[r2SCAN+rVV10] HgPd₂ (Pnma, No. 62): magnetic moment per atom = 0.00 μB/atom